First-principles data

AlGa₃P₂Sb₂ [No. 8] by rev-vdW-DF2 → computed VBM–CBM gap 0.00 eV